Simulation summary

According to HSE, the (11-20) surface of CaPtGa (P-6m2) (t_film = 10.7 Å) has a calculated VBM–CBM gap of 0.0 eV.

At the r²SCAN level, the (110) surface of Cu7Al3 (C2/m) (t_film = 14.3 Å) shows a calculated VBM–CBM gap of 0.0 eV.

Measurements on Ti2O3 (R-3c) find a band gap of 0.2 eV (corundum, approximate, semiconducting phase below 390 K). At the TASK level, tistarite (Ti2O3) shows a calculated VBM–CBM gap of 0.0 eV.

According to HSE, the (010) surface of Cu3O2F2 (P2_1/c) (t_film = 9.0 Å) has a calculated VBM–CBM gap of 3.0 eV.

As measured, Pt3In (Cu3Au type, Pm-3m) has a band gap of 0 eV (a metal, no gap). According to BLYP, Pt3In (I4/mmm) has a calculated VBM–CBM gap of 0.0 eV.

According to HSE, Na2CdBr4 (Cmmm) has a calculated VBM–CBM gap of 4.2 eV.

As measured, bulk MgSiO3 (enstatite, Pbca) has a band gap of 8.8 eV (300 K, normal-incidence specular reflectance). According to HSE, the (110) surface of MgSiO3 post-perovskite (Cmcm) (t_film = 5.2 Å) has a calculated VBM–CBM gap of 5.4 eV.

According to HSE12s, a (110) slab of Ta3Ag2 (t ≈ 7 Å, outermost Ag atoms replaced with Cu) has a calculated VBM–CBM gap of 0.0 eV.

According to GGA-PBEsol, the (100) surface of BaRuRhP2 (I-4m2) (4.0 Å film) has a calculated VBM–CBM gap of 0.0 eV.

At the r²SCAN level, the (0001) surface of NiCu2 (P-3m1) (t_film = 18.4 Å) shows a calculated VBM–CBM gap of 0.0 eV.

According to HSE, SrAu2SnS4 (I222) has a calculated VBM–CBM gap of 1.9 eV.

According to HISS, a (010) slab of Hf5TaC6 (approx. thickness: 15 Å, orientation: {110} (parent cubic basis), substitution: B for outermost C) has a calculated VBM–CBM gap of 0.0 eV.